Task: estimate the transition-state theory on RPBE with r2SCAN+rVV10's prefactor result for a stepped Pt(100) surface with a single Mg adatom at a close-packed step (remark: the same calculation in r2SCAN+rVV10 missed its lab check on barriers).
Answer: terrace site-to-site jump frequency per path at 25 °C 4.1 s⁻¹, terrace site-to-site jump frequency per path at 100 °C 1100 s⁻¹, terrace site-to-site jump frequency per path at 250 °C 670000 s⁻¹ and terrace site-to-site jump frequency per path at 400 °C 2.3e+07 s⁻¹